- amorphous mixed oxide of indium, gallium and zinc in the atomic proportions 1:1:2, Ga atom (bonded to 4 O; 2.43 Å from the defect) at an O vacancy holding two H (charge +2; as one H on metal and a hydroxyl; the missing O was bonded to 1 In, 1 Ga and 2 Zn; nearest metals In at 2.0 Å, Zn at 2.2 Å, Zn at 2.4 Å, Ga at 2.6 Å and Zn at 3.5 Å): DFT (r2SCAN) (remark: not checked against measurements; a learned potential made the glass; includes a lasting rearrangement of the glass; without the cell's charged background, about 0.2 eV higher per unit of positive charge; with the core hole its sign may differ) ΔEB(Ga 1s, initial state) with respect to the pristine-film Ga average 0.17 eV, change in the atom's initial-state Ga 1s binding energy on introducing the defect 0.47 eV
- InGaZnO4 (amorphous), Ga atom (bonded to 4 O; 2.85 Å from the defect) at an O vacancy holding one H (charge +1; as H on metal; the missing O was bonded to 2 In and 1 Zn; nearest metals In at 2.1 Å, In at 2.1 Å, Zn at 2.3 Å, Ga at 2.9 Å and Zn at 3.1 Å): DFT (r2SCAN) (remark: not checked against measurements; a learned potential made the glass; the structure isn't a minimum in HSE06; without the cell's charged background, about 0.2 eV higher per unit of positive charge; with the core hole its sign may differ) ΔEB(Ga 1s, initial state) with respect to the pristine-film Ga average 0.25 eV, change in the atom's initial-state Ga 1s binding energy on introducing the defect 0.32 eV
- amorphous indium gallium oxide with an atomic In:Ga ratio of 2:1, Ga atom (bonded to 4 O; 2.28 Å from the defect) at interstitial H (charge -1; as H on metal; nearest metals In at 1.8 Å, In at 2.2 Å, Ga at 2.3 Å, In at 2.6 Å and Ga at 3.5 Å): DFT (r2SCAN) (remark: not checked against measurements; a learned potential made the glass; usually not the lowest form at this charge; without the cell's charged background, about 0.2 eV higher per unit of positive charge; with the core hole its sign may differ) ΔEB(Ga 1s, initial state) with respect to the pristine-film Ga average 0.30 eV, change in the atom's initial-state Ga 1s binding energy on introducing the defect 0.19 eV
- amorphous mixed oxide of indium, gallium and zinc in the atomic proportions 3:1:1, Ga atom (bonded to 4 O; 3.59 Å from the defect) at an O vacancy holding one H (charge -1; as H on metal; the missing O was bonded to 2 In and 2 Zn; nearest metals Zn at 2.0 Å, In at 2.3 Å, In at 2.4 Å, Ga at 2.5 Å and Zn at 2.6 Å): DFT (r2SCAN) (remark: not checked against measurements; a learned potential made the glass; it may ionize in a larger cell; metals trap two of the electrons, and in HSE06 such forms are almost never as stable as charge +1; without the cell's charged background, about 0.2 eV higher per unit of positive charge; with the core hole its sign may differ) ΔEB(Ga 1s, initial state) with respect to the pristine-film Ga average 0.10 eV, change in the atom's initial-state Ga 1s binding energy on introducing the defect 0.09 eV
- amorphous indium gallium oxide with an atomic In:Ga ratio of 1:2, Ga atom (neighbours O at 1.91, 1.92, 1.94, 1.95 and 1.99 Å; nearest metal Ga at 2.92 Å; 2.41 Å from the defect) at interstitial H (charge +1; as a hydroxyl; nearest metals Ga at 2.4 Å, Ga at 2.4 Å, Ga at 2.7 Å, Ga at 2.8 Å and Ga at 3.0 Å): DFT (r2SCAN) (remark: not checked against measurements; a learned potential made the glass; includes a lasting rearrangement of the glass; without the cell's charged background, about 0.2 eV higher per unit of positive charge; with the core hole its sign may differ) ΔEB(Ga 1s, initial state) with respect to the pristine-film Ga average -0.19 eV, change in the atom's initial-state Ga 1s binding energy on introducing the defect -0.32 eV
- amorphous gallium zinc oxide with an atomic Ga:Zn ratio of 5:1, Ga atom (bonded to 4 O; 3.52 Å from the defect) at an O vacancy holding one H (charge -1; as H on metal; the missing O was bonded to 3 Ga; nearest metals Ga at 1.3 Å, Ga at 2.0 Å, Ga at 2.4 Å, Ga at 3.0 Å and Ga at 3.5 Å): DFT (r2SCAN) (remark: not checked against measurements; a learned potential made the glass; metals trap two of the electrons, and in HSE06 such forms are almost never as stable as charge +1; without the cell's charged background, about 0.2 eV higher per unit of positive charge; with the core hole its sign may differ) ΔEB(Ga 1s, initial state) with respect to the pristine-film Ga average -0.61 eV, change in the atom's initial-state Ga 1s binding energy on introducing the defect -0.01 eV
- Ga2O3 (amorphous), Ga atom (bonded to 4 O; 2.71 Å from the defect) at interstitial H (charge +1; as a hydroxyl; nearest metals Ga at 2.4 Å, Ga at 2.5 Å, Ga at 2.6 Å, Ga at 2.7 Å and Ga at 3.2 Å): DFT (r2SCAN) (remark: not checked against measurements; a learned potential made the glass; without the cell's charged background, about 0.2 eV higher per unit of positive charge; with the core hole its sign may differ) ΔEB(Ga 1s, initial state) with respect to the pristine-film Ga average 0.20 eV, change in the atom's initial-state Ga 1s binding energy on introducing the defect 0.23 eV
- amorphous In-Ga-Zn oxide (In:Ga:Zn = 1:3:6), Ga atom (bonded to 4 O; 3.65 Å from the defect) at interstitial H (charge -1; as a hydroxyl; nearest metals Ga at 2.4 Å, Zn at 2.6 Å, In at 2.7 Å, In at 2.7 Å and Zn at 3.0 Å): DFT (r2SCAN) (remark: not checked against measurements; a learned potential made the glass; metals trap two of the electrons, and in HSE06 such forms are almost never as stable as charge +1; without the cell's charged background, about 0.2 eV higher per unit of positive charge; with the core hole its sign may differ) ΔEB(Ga 1s, initial state) with respect to the pristine-film Ga average -0.06 eV, change in the atom's initial-state Ga 1s binding energy on introducing the defect 0.03 eV